Simulation summary

wurtzite GaN [P63mc], vacancy of Ga next to a vacancy of N, charge +3, spin 3/2, about Cs symmetry, nucleus: Ga with 4 N at 1.94 to 1.95 Å, 3.51 Å from the atom with the most spin, mean of 2 alike by DD-PBE0 on HSE06 geometries (remark: a state with opposed spins is lower; the ground state is unsure; the sign means little, as η is near 1) => ⁶⁹Ga nuclear quadrupole coupling eQV_zz/h 2.21 MHz
splitting of an adsorbed N2H4 molecule into 2 NH2 adspecies on Ni(111) by rev-vdW-DF2 (remark: not checked against measurements) => reaction energy with each species adsorbed separately -1.44 eV